First-principles data

| compound | space group | theory | B0 [GPa] |
|---|---|---|---|
| 4H-BaRuO3 | P63/mmc | r2SCAN meta-GGA | 110 |
| tetragonal W₅Si₃ | - | r2SCAN+rVV10 | 293 |
| CaLa5Sn3 | Pnma | r2SCAN meta-GGA | 39 |
| trigonal Sc₂ThN₃ | P3̄m1, trigonal | r2SCAN meta-GGA | 184 |
| Tb5Cu2Bi | I4/mcm | r2SCAN meta-GGA | 61 |
| MnCo4Ga3 | Pmmm | r2SCAN meta-GGA | 170 |
| orthorhombic GdAu | Cmcm, orthorhombic | r2SCAN meta-GGA | 85 |
| Zr10MnBi5 | I422 | r2SCAN meta-GGA | 105 |
| cubic Er₃Cu₃Sb₄ | I4̄3d, cubic | r2SCAN meta-GGA | 85 |
| triclinic La₄RuSi₅O₁₈ | P1, triclinic | r2SCAN meta-GGA | 79 |
| tetragonal Co₂TiSn | P4/mmm, tetragonal | r2SCAN meta-GGA | 148 |
| tetragonal CsPbIBr₂ | P4/mbm, tetragonal | r2SCAN+rVV10 | 21 |
| cubic Nb₃Ni | Pm3̄n, cubic | r2SCAN meta-GGA | 191 |
| tetragonal Mn₂Ni₅Ge | P4/mmm, tetragonal | r2SCAN meta-GGA | 176 |
| orthorhombic LaAu | Pnma, orthorhombic | r2SCAN meta-GGA | 71 |
| Ca2Ga2GeO7 | P21 | r2SCAN+rVV10 | 98 |